When gaseous RhF2(NH2)⁺ (quartet, cation of: amidodifluororhodium) is calculated with PBE0-D3(BJ)//ωB97X-D3(BJ) (remark: the doublet is spin-contaminated, so the true gap may differ much; a ground state's spin is unsure), the doublet-state electronic energy with respect to the quartet state is 0.14 eV.

We ran ωB97M-V//ωB97X-D3(BJ) on gaseous RuFCl⁺ (quartet, cation of: chlorofluororuthenium) (remark: the doublet is spin-contaminated, so the true gap may differ much) and found that its doublet-state electronic energy with respect to the quartet state is 0.47 eV.